Simulation summary

Formula	Symmetry	Functional	Threshold energy for direct absorption of 1 per micrometer [eV]	Calculated absorption onset relative to the band gap [eV]	Threshold energy for direct absorption of 10 per micrometer [eV]	589 nm absorption coefficient due to k-conserving transitions [per μm]	Theoretical maximum power conversion efficiency of a 0.5 μm thick solar cell from direct absorption [%]
hilgardite-1A (Ca2B5O9Cl·H2O)	-	r2SCAN shifted to the HSE06 gap	7.66	0.74	8.31	0.00	0.0
C8H12N12	#14	r2SCAN+rVV10 shifted to the HSE06 gap	3.27	0.03	3.47	0.00	2.4